Simulation summary

## GaHf4N2 (Cmcm)
r²SCAN results
interband ε_2 averaged over 800–2500 nm: 29

## InRhCa2Ba (P4/mmm)
r²SCAN results
ω_p: 3.01 eV
rms band velocity at the Fermi level: 4.89 ×10⁵ m/s
resistivity–mean free path product (ρλ): 28.3 ×10⁻¹⁶ Ω m²
lowest free-carrier plasma energy: 2.61 eV
max. plasma freq.: 3.68 eV
ρ_0λ along the best axis: 19.1 ×10⁻¹⁶ Ω m²

## CaPdO3 (P21/m)
r²SCAN results
conduction-band density-of-states effective mass: 5.3 m_e
300 K effective density of conduction-band states N_C: 3.1e+20 cm⁻³
ΔE to next CB: 0.01 eV
effective mass of holes: 1.7 m_e
DOS effective mass m*_DOS (holes): 2.4 m_e
effective DOS N_v (T = 300 K): 9.1e+19 cm⁻³

## Cu2CaF9 (P321)
r²SCAN results
bulk-to-shear modulus ratio: 1.42
longitudinal sound velocity: 4.04 km/s
shear sound velocity: 2.43 km/s
Debye sound velocity v_D: 2.69 km/s
Debye temperature θ_D: 345 K
minimum lattice thermal conductivity κ_min: 0.92 W m⁻¹ K⁻¹

## Sc4P2Se (R-3m)
r²SCAN results
atomic volume: 20.8 Å³/atom

## PdNiGe (P4/nmm)
r²SCAN results
heat of formation: -0.44 eV per atom

## Bi2Sc2Ba2S (I4/mmm)
r²SCAN results
average spin moment per Sc atom including induced moments: 0.64 Bohr magnetons

## FeRuP2 (Pmc21)
r²SCAN results
elastic modulus c44: 113 GPa
elastic modulus c55: 121 GPa
elastic modulus c66: 146 GPa